Computed values

As1 Cs1 Na4 P1 Rb1 [C2, #5] | HSE06 | ΔE_mix vs. Pmm2 CsRbNa4As2 and Pmm2 CsRbNa4P2: 0.326 meV atom⁻¹